Simulation summary

transition-state theory on ωB97M(2)//PBE0-D3(BJ) run on gas-phase reaction ZrCp2(OtBu)2 → ZrCp2(OH)(OtBu) + Me2C=CH2 (remark: not checked against measurements) finished: log10 of the high-pressure-limit unimolecular rate constant k∞ in s⁻¹ at 200 °C = -14.8, log10 of the high-pressure-limit unimolecular rate constant k∞ in s⁻¹ at 300 °C = -9.9, log10 of the high-pressure-limit unimolecular rate constant k∞ in s⁻¹ at 400 °C = -6.4
transition-state theory on ωB97M(2)//ωB97M-V run on the gas-phase reaction GeH3(iPr) → GeH4 + propene (remark: not checked against measurements) finished: log10 of the high-pressure-limit unimolecular rate constant k∞ in s⁻¹ at 200 °C = -31.2, log10 of the high-pressure-limit unimolecular rate constant k∞ in s⁻¹ at 300 °C = -23.4, log10 of the high-pressure-limit unimolecular rate constant k∞ in s⁻¹ at 400 °C = -17.9
transition-state theory on CCSD(T)//PBE0-D3(BJ) run on gas-phase reaction MoHBr4 → MoBr3 + HBr (remark: not checked against measurements; the program warned about an electronic state; the products need a change of spin) finished: log10 of the high-pressure-limit unimolecular rate constant k∞ in s⁻¹ at 200 °C = 1.1, log10 of the high-pressure-limit unimolecular rate constant k∞ in s⁻¹ at 300 °C = 3.4, log10 of the high-pressure-limit unimolecular rate constant k∞ in s⁻¹ at 400 °C = 5.0
transition-state theory on CCSD(T)//PBE0-D3(BJ) run on gas-phase reaction ZnH(OiPr) → ZnH(OH) + propene (remark: not checked against measurements) finished: log10 of the high-pressure-limit unimolecular rate constant k∞ in s⁻¹ at 200 °C = -14.9, log10 of the high-pressure-limit unimolecular rate constant k∞ in s⁻¹ at 300 °C = -9.8, log10 of the high-pressure-limit unimolecular rate constant k∞ in s⁻¹ at 400 °C = -6.2
transition-state theory on r2SCAN-D4//PBE0-D3(BJ) run on gas-phase reaction SiH3(StBu) → SiH3(SH) + Me2C=CH2 (remark: not checked against measurements) finished: log10 of the high-pressure-limit unimolecular rate constant k∞ in s⁻¹ at 200 °C = -7.0, log10 of the high-pressure-limit unimolecular rate constant k∞ in s⁻¹ at 300 °C = -3.3, log10 of the high-pressure-limit unimolecular rate constant k∞ in s⁻¹ at 400 °C = -0.7
transition-state theory on r2SCAN-D4//PBE0-D3(BJ) run on gas-phase reaction S(OMe)2 → SH(OMe) + HCHO (remark: not checked against measurements) finished: log10 of the high-pressure-limit unimolecular rate constant k∞ in s⁻¹ at 200 °C = -19.4, log10 of the high-pressure-limit unimolecular rate constant k∞ in s⁻¹ at 300 °C = -13.7, log10 of the high-pressure-limit unimolecular rate constant k∞ in s⁻¹ at 400 °C = -9.7
transition-state theory on r2SCAN-D4//PBE0-D3(BJ) run on the gas-phase reaction SiCl3(NHiPr) → SiHCl3 + HN=CMe2 (remark: not checked against measurements) finished: log10 of the high-pressure-limit unimolecular rate constant k∞ in s⁻¹ at 200 °C = -16.3, log10 of the high-pressure-limit unimolecular rate constant k∞ in s⁻¹ at 300 °C = -11.2, log10 of the high-pressure-limit unimolecular rate constant k∞ in s⁻¹ at 400 °C = -7.6
transition-state theory on CCSD(T)//PBE0-D3(BJ) run on gas-phase reaction BiH2(OEt) → BiH + EtOH (remark: not checked against measurements; the products need a change of spin) finished: log10 of the high-pressure-limit unimolecular rate constant k∞ in s⁻¹ at 200 °C = -2.9, log10 of the high-pressure-limit unimolecular rate constant k∞ in s⁻¹ at 300 °C = 0.0, log10 of the high-pressure-limit unimolecular rate constant k∞ in s⁻¹ at 400 °C = 2.0